First-principles data

amorphous SiO2 surface with an OH density of 4.1 nm⁻², reaction [C8H17O3P]H* + Hf(NMe2)4 → [C8H17O3P]Hf(NMe2)3* + HNMe2 (Hf(NMe2)4 = tetrakis(dimethylamido)hafnium) at a full inhibitor layer of octylphosphonic acid (bound by OctPO3H2 + OH* → PC8H18O3* + H2O; 4.1 per nm²), 1.45 nm² cell | rev-vdW-DF2//r2SCAN+rVV10 (remark: not checked against measurements; a product has no bond to the surface, and might desorb; one patch of a glass that a learned potential made; the slab has a lower form) | reaction energy (from the separated reactants to the adsorbed products) 1.42 eV
W(110) (clean surface), reaction MoCl5 → MoCl5* (between the inhibitors) at a full inhibitor layer of CF3C2H4SH (bound by CF3C2H4SH → C3H4SF3* + ½ H2; 6.1 per nm²), less one molecule per cell,, 1.48 nm² cell | optB88-vdW//r2SCAN+rVV10 (remark: not checked against measurements; the inhibitors move aside, over an unknown barrier; the reference layer relaxed to a lower form) | reaction energy (from the separated reactants to the adsorbed products) -2.55 eV
bare Cu(111), reaction HfI4 → HfI3* + I* at a full inhibitor layer of butylphosphonic acid (bound by BuPO3H2 → PC4H10O3* + ½ H2; 5.4 per nm²), less one molecule per cell,, 1.48 nm² cell | rev-vdW-DF2//r2SCAN+rVV10 (remark: not checked against measurements; the inhibitors move aside, over an unknown barrier; the reference layer relaxed to a lower form) | reaction energy (from the separated reactants to the adsorbed products) -0.45 eV
amorphous HfO2 surface with an OH density of 6.7 nm⁻², reaction GaCl3 → GaCl2* + Cl*, 1.19 nm² cell | ωB97M-V//r2SCAN+rVV10 (remark: not checked against measurements; one patch of a glass that a learned potential made; other bonds change too) | reaction energy (from the separated reactants to the adsorbed products) -2.07 eV
Si(100)-2×1:H, with a single H on every dimer atom, reaction Si-H* + MoO2(acac)2 → Si-MoO2(acac)* + Hacac (MoO2(acac)2 = bis(acetylacetonato)dioxomolybdenum), 2.36 nm² cell | HSE06-D3(BJ)//r2SCAN+rVV10 (remark: not checked against measurements) | reaction energy (from the separated reactants to the adsorbed products) 0.02 eV | reaction energy (from the separated reactants to the separated products) 0.60 eV | desorption energy of the gaseous product 0.57 eV
amorphous MoO3 with 4.1 OH per nm² (a model of molybdenum's native oxide), carrying the product of Mo(MeCp)(CO)2(NO) → Mo(MeCp)(CO)(NO)* + CO, reaction Mo(MeCp)(CO)(NO)* + H2 → MoH(MeCp)(CO)(NO)* + H* (with that H on an atom that held the fragment, with further changes of bonds), 1.46 nm² cell | optB88-vdW//r2SCAN+rVV10 (remark: not checked against measurements; one patch of a glass that a learned potential made; other bonds change too; the precursor's own reaction is doubtful) | reaction energy (from the separated reactants to the adsorbed products) -0.16 eV
bare Co(0001), reaction Si(nPr)(OMe)3 → Si(nPr)(OMe)2* + OMe* (Si(nPr)(OMe)3 = trimethoxy(propyl)silane), 1.47 nm² cell | r2SCAN+rVV10 (remark: not checked against measurements) | reaction energy (from the separated reactants to the adsorbed products, with the surface annealed) -1.55 eV
bare (100) face of TiN, reaction EtI → C2H4I* + H* (by C-H scission, with the H going to the surface's N; EtI = iodoethane), 1.16 nm² cell | r2SCAN+rVV10 (remark: not checked against measurements) | reaction energy (from the separated reactants to the adsorbed products) 0.12 eV
bare C54-TiSi2(001), reaction Hf(MeCp)2Me(OMe) → Hf(MeCp)2(OMe)* + Me* (Hf(MeCp)2Me(OMe) = methoxo(methyl)bis(methylcyclopentadienyl)hafnium), 1.57 nm² cell | RPBE//r2SCAN+rVV10 (remark: not checked against measurements; its electronic state is in doubt; other bonds change too; the slab has a lower form) | reaction energy (from the separated reactants to the adsorbed products) 0.01 eV
Ru(0001) (clean surface), reaction CoCp2 → C10H9Co* + H* (by C-H scission; CoCp2 = bis(cyclopentadienyl)cobalt) at a full inhibitor layer of (dimethylamino)trimethylsilane (bound by SiMe3(NMe2) → SiC5H14N* + ½ H2; 1.9 per nm²), 1.57 nm² cell | r2SCAN+rVV10 (remark: not checked against measurements; the inhibitors move aside, over an unknown barrier) | reaction energy (from the separated reactants to the adsorbed products) -0.92 eV
hydroxylated hexagonal La2O3(0001) slab with a surface OH concentration of 10.0 nm⁻², reaction [C4H9S]* + Ru(tmm)(CO)3 → [C4H9S]Ru(tmm)(CO)2* + CO (Ru(tmm)(CO)3 = tricarbonyl(trimethylenemethane)ruthenium) at a full inhibitor layer of butanethiol (bound by BuSH + OH* → C4H9S* + H2O; 5.8 per nm²), less one molecule per cell,, 1.20 nm² cell | r2SCAN+rVV10 (remark: not checked against measurements; other bonds change too; the slab has a lower form; the surface has many forms, and lower ones may exist) | reaction energy (from the separated reactants to the adsorbed products) 1.87 eV | reaction energy (from the separated reactants to the separated products) 1.90 eV
Si0.5Ge0.5(100)-2×1 surface with one hydrogen atom bonded to each end of every dimer, reaction Si-H* + MoF6 → Si-F* + MoHF5, 1.22 nm² cell | HSE06-D3(BJ)//r2SCAN+rVV10 (remark: not checked against measurements; one random arrangement of the alloy) | reaction energy (from the separated reactants to the adsorbed products) -0.37 eV | reaction energy (from the separated reactants to the separated products) 0.08 eV | desorption energy of the gaseous product 0.46 eV
Mo(110) (clean surface), reaction MoF6 → MoF5* + F* at a full inhibitor layer of butanal (bound by butanal → C4H7O* + ½ H2; 5.9 per nm²), 1.54 nm² cell | r2SCAN+rVV10 (remark: not checked against measurements; the inhibitors move aside, over an unknown barrier) | reaction energy (from the separated reactants to the adsorbed products) -1.88 eV
4H-SiC(0001) surface with one OH group bonded to each topmost Si, reaction O-H* + Hf(NEtMe)4 → O-Hf(NEtMe)3* + HNEtMe (Hf(NEtMe)4 = tetrakis(ethylmethylamido)hafnium), 1.80 nm² cell | HSE06-D3(BJ)//r2SCAN+rVV10 (remark: not checked against measurements; on the hexagonally stacked one of this polytype's two terraces; the gaseous product is hardly bound there) | reaction energy (from the separated reactants to the adsorbed products) -1.44 eV
hydroxylated w-ZnO(0001) with 5.6 bridging OH nm⁻², reaction [C4H9S]* + HfCl4 → Cl* + [C4H9S]HfCl3* at a full inhibitor layer of butanethiol (bound by BuSH + OH* → C4H9S* + H2O; 5.5 per nm²), 1.44 nm² cell | r2SCAN+rVV10 (remark: not checked against measurements; in the adsorbed product the ligand only bridges to the surface; other bonds change too; the polar slab has an unscreened field) | reaction energy (from the separated reactants to the adsorbed products) 0.51 eV
(0001) surface of wurtzite CoO bearing 5.7 bridging OH groups per square nanometre, representing cobalt native oxide, reaction [C4H9O3P]* + Ru(EtCp)2 → EtCp* + [C4H9O3P]Ru(EtCp)* (Ru(EtCp)2 = bis(ethylcyclopentadienyl)ruthenium) at a full inhibitor layer of butylphosphonic acid (bound by BuPO3H2 → PC4H10O3* + H*; 2.8 per nm²), less one molecule per cell,, 1.40 nm² cell | rev-vdW-DF2//r2SCAN+rVV10 (remark: not checked against measurements; other bonds change too; this method nearly closes the oxide's gap) | reaction energy (from the separated reactants to the adsorbed products) 1.61 eV
β-Si3N4(0001) with 6.0 OH and 6.0 NH per nm², reaction O-H* + Ru(C6H6)(chd) → O-Ru(C6H6)(chd·H)* (Ru(C6H6)(chd) = (benzene)(1,3-cyclohexadiene)ruthenium), 1.50 nm² cell | ωB97M-V//r2SCAN+rVV10 (remark: not checked against measurements; the slab has a lower form) | reaction energy (from the separated reactants to the adsorbed products) -0.30 eV
amorphous WO3 with 4.1 OH per nm² (a model of tungsten's native oxide), carrying the product of Mo(C6H6)2 → Mo(C6H6)* + C6H6, reaction Mo(C6H6)* + H2 → Mo(H2)* + C6H6, 1.46 nm² cell | rev-vdW-DF2//r2SCAN+rVV10 (remark: not checked against measurements; one patch of a glass that a learned potential made; the precursor's own reaction is doubtful; the reference surface relaxed to a lower form) | reaction energy (from the separated reactants to the separated products) 1.14 eV
hydroxylated monoclinic ZrO2(-111), with 4.5 bridging OH per nm², carrying the product of O-H* + Mo(NMe2)4 → O-Mo(NMe2)3* + HNMe2, reaction Mo(NMe2)3* + H2 → MoH(NMe2)2* + HNMe2 (with further changes of bonds), 1.33 nm² cell | optB88-vdW//r2SCAN+rVV10 (remark: not checked against measurements; other bonds change too; the precursor's own reaction is doubtful) | reaction energy (from the separated reactants to the separated products) 0.88 eV
amorphous Al2O3 surface with an OH density of 7.2 nm⁻², reaction O-[C3H9Si]* + MoO2(acac)2 → O-MoO(acac)2(O[C3H9Si])* (MoO2(acac)2 = bis(acetylacetonato)dioxomolybdenum) at a full inhibitor layer of (dimethylamino)trimethylsilane (bound by SiMe3(NMe2) + H* → SiC3H9* + C2H7N; 2.7 per nm²), less one molecule per cell,, 1.11 nm² cell | rev-vdW-DF2//r2SCAN+rVV10 (remark: not checked against measurements; one patch of a glass that a learned potential made; the slab has a lower form) | reaction energy (from the separated reactants to the adsorbed products) -0.83 eV
amorphous Ta2O5 with 4.7 OH per nm², carrying the product of O-H* + MoOCl4 → O-MoOCl3* + HCl, reaction MoOCl3* + H2 → MoHOCl2* + HCl, 1.27 nm² cell | rev-vdW-DF2//r2SCAN+rVV10 (remark: not checked against measurements; one patch of a glass that a learned potential made; the precursor's own reaction is doubtful; the slab has a lower form) | reaction energy (from the separated reactants to the adsorbed products) 0.58 eV | reaction energy (from the separated reactants to the separated products) 0.97 eV | desorption energy of the gaseous product 0.40 eV